MoPdSe$_{4}$ [P2$_{1}$/c]
functional: DFT-PBEsol
energy of formation: -0.32 eV/atom